Calculated properties

We ran GGA-PBEsol on rhombohedral ZrRb2I3Br3 (space group R-3m) (2/2 SL) (remark: doubtful) and found that its hole mass (harmonic mean over directions) is 0.743 m_e.
We ran rev-vdW-DF2 on GeSeS (space group P21/c) (2 + 2 superlattice) and found that its hole mass (harmonic mean over directions) is 0.453 m_e.
We ran GGA-PBEsol on tetragonal Ga2ZnSe4 (space group P-42m) and found that its hole mass (harmonic mean over directions) is 0.573 m_e.
We ran mBJ on MgZnC (space group P4/nmm) (1 + 1 superlattice) and found that its hole mass (harmonic mean over directions) is 0.348 m_e and its median energy of the optical transitions is 5.137 eV.
When monoclinic RbHTe (space group P21/m) is calculated with r²SCAN, the hole mass (harmonic mean over directions) is 0.825 m_e.
When Y2InGaC2O2 (space group P3m1) (1 + 1 superlattice) is calculated with WC, the hole mass (harmonic mean over directions) is 0.525 m_e.
When Pb3SnSeSTe2 (space group Cm) (1 + 1 superlattice) is calculated with GGA-PBEsol (remark: doubtful: the gap is so narrow that the bands may be inverted), the hole mass (harmonic mean over directions) is 0.111 m_e.
When orthorhombic ordered Sc0.5In0.5N (space group Cmmm) (1/1 SL) is calculated with r²SCAN (remark: doubtful), the hole mass (harmonic mean over directions) is 1.854 m_e.
When trigonal ordered Sr0.5Ca0.5AgAs0.5P0.5 (space group P3m1) (1/1 SL) is calculated with HSE, the hole mass (harmonic mean over directions) is 0.095 m_e.
We ran LDA on trigonal Sr2H2O2ClBr (space group P3m1) and found that its hole mass (harmonic mean over directions) is 1.224 m_e.
We ran r²SCAN on monoclinic ordered In0.5Ga0.25Al0.25Sb (space group Cm) (remark: doubtful: the gap is so narrow that the bands may be inverted) and found that its hole mass (harmonic mean over directions) is 0.068 m_e.
We ran r²SCAN on tetragonal ordered CaMo0.5W0.5O4 (space group I-4) (1/1 SL) (remark: doubtful) and found that its hole mass (harmonic mean over directions) is 2.163 m_e.
We ran r2SCAN+rVV10 on cubic NbGaSr2O6 (space group Fm-3m) and found that its hole mass (harmonic mean over directions) is 1.215 m_e.
We ran r²SCAN on monoclinic ordered Cs0.5Rb0.5CN (space group Pm) (1/1 SL) and found that its hole mass (harmonic mean over directions) is 2.094 m_e and its median energy of the optical transitions is 11.04 eV.
We ran TASK on orthorhombic ZrGeO4 (space group Cmmm) and found that its hole mass (harmonic mean over directions) is 1.758 m_e.
When tetragonal Ga2MgSe4 (space group P-42m) is calculated with r²SCAN (remark: doubtful), the hole mass (harmonic mean over directions) is 0.839 m_e.